DFT results

When a neutral B interstitial in ScHf6N8 (Fm-3m) (60-atom cell) is calculated with OFR2 (remark: doubtful), the density of states within about 0.4 eV of the Fermi level is 0.179 states/eV per atom.